DFT results

palladium platinum telluride (Pd5Pt3Te12) in Pm by r2SCAN (remark: doubtful: it includes the strain energy of another functional's geometry) → energy of mixing from Pt2Te3 and Pd2Te3 in the R-3m structure 11.10 meV/atom